First-principles data

At the rev-vdW-DF2//r2SCAN+rVV10 level, the reaction [C6H5N]H* + Mo(NMe2)4 → [C6H5N]Mo(NMe2)3* + HNMe2 (Mo(NMe2)4 = tetrakis(dimethylamido)molybdenum) at a full inhibitor layer of aniline (bound by aniline → C6H6N* + ½ H2; 2.7 per nm²), less one molecule per cell, on clean (110) facet of W (A = 1.48 nm² per cell) (remark: not checked against measurements) shows a transition-state energy referenced to the reactants at infinite separation of 0.27 eV, a reaction energy from the separated reactants to the adsorbed products of -0.52 eV and an overall reaction energy, separated reactants to separated products of -0.70 eV.
According to transition-state theory on ωB97M-V//r2SCAN+rVV10, tetrakis(ethylmethylamido)hafnium adsorbed on (101) surface of α-cristobalite SiO₂ at a coverage of 4.9 NH₂ nm⁻² (1.63 nm² supercell, gas pressure 10 Pa) (remark: not checked against measurements; the slab has a lower form; the surface is metastable, as it has a lower form) has a base-10 logarithm of the equilibrium fractional coverage of the intact adsorbate at 250 °C, without reactions of -8.4.
At the transition-state theory on r2SCAN+rVV10 level, HfCl4 adsorbed on a full inhibitor layer of 1-hexyne (bound by BuCCH + OH* → C6H9* + H2O; 5.0 per nm²), less one molecule per cell, on amorphous HfO₂ surface bearing 6.7 OH groups per nm² (A = 1.19 nm² per cell) (remark: not checked against measurements; it binds more strongly between the inhibitors; one patch of a glass that a learned potential made; rates may be too high at low temperature; with estimated vibrations) shows an activation energy for molecular desorption from the Arrhenius equation at 250 °C of 0.48 eV, a log10 of the desorption prefactor of the molecularly adsorbed species in s⁻¹ at 250 °C of 16.5, a 150 °C rate constant for desorption as the intact molecule, as log10(k/s⁻¹) of 10.7, a 250 °C rate constant for desorption as the intact molecule, as log10(k/s⁻¹) of 11.8 and a 350 °C rate constant for desorption as the intact molecule, as log10(k/s⁻¹) of 12.6.
At the transition-state theory on optB88-vdW//r2SCAN+rVV10 level, HfCl4 adsorbed on a full inhibitor layer of p-toluidine (bound by toluidine → C7H8N* + ½ H2; 1.9 per nm²), less one molecule per cell, on clean (0001) facet of Ru (1.57 nm² supercell, gas pressure 10 Pa) (remark: not checked against measurements; with estimated vibrations) shows a base-10 logarithm of the equilibrium fractional coverage of the intact adsorbate at 250 °C, without reactions of 0.0.
At the r2SCAN+rVV10 level, tricarbonyl(trimethylenemethane)ruthenium adsorbed on a full inhibitor layer of 1,3-diisopropylimidazol-2-ylidene (bound by IiPr → C9H15N2* + ½ H2; 1.7 per nm²), less one molecule per cell, on TiN(100) (clean surface) (A = 1.78 nm² per cell) shows a d_min(O_molecule–Ti_surface) of 2.23 Å, a d_min(C_molecule–Ti_surface) of 2.11 Å, a Ru height of the precursor above the pristine layer's top heavy atom of -1.1 Å and a net molecular charge in the adsorbed state (Bader partitioning) of -1.19 e.
According to transition-state theory on optB88-vdW//r2SCAN+rVV10, the reaction C4H10O3P* → C4H10O2P* + O* at a full inhibitor layer of butylphosphonic acid (bound by BuPO3H2 → PC4H10O3* + ½ H2; 5.4 per nm²) on clean (111) facet of Cu (A = 1.48 nm² per cell) (remark: r2SCAN+rVV10 missed its lab check on layers' densities and losses; faster ways of decomposing weren't searched; other bonds change too; the product can fall back, so it assumes a further step that takes 1 s; the products may lie far above their lowest places; with estimated vibrations) has a log10(r_net / s⁻¹) per site at 150 °C, competing reactions neglected of -24.5, a log10(r_net / s⁻¹) per site at 250 °C, competing reactions neglected of -19.8 and a log10(r_net / s⁻¹) per site at 350 °C, competing reactions neglected of -16.7.
According to transition-state theory on rev-vdW-DF2//r2SCAN+rVV10, the reaction C8H18O3P* + H2 → OctPO3H2 + H* at a full inhibitor layer of octylphosphonic acid (bound by OctPO3H2 + NH2* → PC8H18O3* + NH3; 4.3 per nm²) on amorphous Si₃N₄ film surface with NH₂ and NH site densities of 4.3 and 4.3 nm⁻², respectively (1.16 nm² supercell, gas pressure 10 Pa) (remark: r2SCAN+rVV10 missed its lab check on layers' densities and losses; its edge-sharing tetrahedra may be unusually reactive; one patch of a glass that a learned potential made; the slab has a lower form) has a decadic logarithm of the reverse reaction rate constant, k in s⁻¹, at 250 °C of -0.7, an activation energy from the local Arrhenius slope for gaseous product desorption at 250 °C of 2.01 eV, a log10(k_des/s⁻¹) of the gaseous product at 250 °C of 1.5 and a log10 of the reactive sticking coefficient at 250 °C of -26.4.